{"compound": "Rh2RuAl4", "space_group": "R3m", "system": "-1% biaxial strain in the (0001) plane", "method": "PET-OMat-S (machine-learned potential)", "elastic strain energy [meV/atom]": 2.759, "mean in-plane stress σ∥ (positive = tensile) [GPa]": -3.107}
{"compound": "KRb2As", "space_group": "#194", "system": "biaxial ε∥ = -0.5%, (0001) plane", "method": "r2SCAN meta-GGA", "elastic strain energy [meV/atom]": 0.240, "mean in-plane stress σ∥ (positive = tensile) [GPa]": -0.170}
{"compound": "wurtzite zinc telluride", "system": "uniaxial strain ε = +2% along [11-20]", "method": "Stillinger-Weber (force field)", "elastic strain energy [meV/atom]": 2.063, "tension-positive uniaxial stress [GPa]": 1.222}
{"compound": "Zr4N3", "space_group": "R3m", "system": "+1.6% biaxial strain in the (0001) plane", "method": "MACE-MPA-0 (machine-learned potential)", "elastic strain energy [meV/atom]": 7.593, "mean in-plane stress σ∥ (positive = tensile) [GPa]": 5.330}
{"compound": "SnGe4S3Te2", "space_group": "#160", "system": "biaxial ε∥ = +1.6%, (0001) plane", "method": "r2SCAN meta-GGA", "elastic strain energy [meV/atom]": 3.243, "mean in-plane stress σ∥ (positive = tensile) [GPa]": 1.319}
{"compound": "TaAsP", "space_group": "P2/c", "system": "+1.6% uniaxial strain along [010]", "method": "DFT (PBEsol)", "elastic strain energy [meV/atom]": 2.829, "tension-positive uniaxial stress [GPa]": 3.602}
{"compound": "Cr5B3", "space_group": "#140", "system": "(001)-plane biaxial strain: +1.5%, cell clamped out of plane", "method": "PET-MAD-S 1.6 (machine-learned potential)", "elastic strain energy [meV/atom]": 7.205, "mean in-plane stress σ∥ (positive = tensile) [GPa]": 8.274}
{"compound": "NiPt2Fe", "space_group": "#123", "system": "biaxial ε∥ = -0.75%, (001) plane", "method": "EAM (force field)", "elastic strain energy [meV/atom]": 0.564, "mean in-plane stress σ∥ (positive = tensile) [GPa]": -0.973}